formula  symmetry  case  method  result
Ca2ScO3  -  (001) film, about 10 Å thick ({110} on the underlying cubic axes)  DFT-HSE06  DOS near EF (about ±0.2 eV) 0.221 states/eV per atom
Ca2Ir2InSn3  Cm, No. 8  neutral Sn_i, 32-atom cell, μi = μi(pure element)  DFT-r2SCAN  energy of formation 2.87 eV
Mg3Sc4Ru  P4/mmm  -  PET-OMat-S (machine-learned potential)  elastic stiffness constant C44 45.60 GPa; ν_VRH 0.270; polycrystalline P-wave velocity 5.435 km s⁻¹; S-wave velocity of the polycrystalline material 3.049 km s⁻¹; elastic Debye temperature θD 360.4 K
RuAl5  I4/mcm, No. 140  Pt_Ru, 1 in every 8 substituted  DFT-r2SCAN  a-axis length 6.404 angstrom; lattice constant c 9.699 angstrom; mean dopant-site bond length (CN = 10) 2.629 angstrom; volumetric strain based on volume per atom 0.271 %